Simulation summary

r²SCAN+U predicts that MnInO3 [P-1] has a band gap pressure coefficient of -11.7 meV/GPa, a computed V(dE_g/dV) of 1.87 eV, a computed dE_g^dir/d ln V of 1.45 eV, a d(log moment)/d(log volume) of 0.26 and a bulk modulus B of 160 GPa.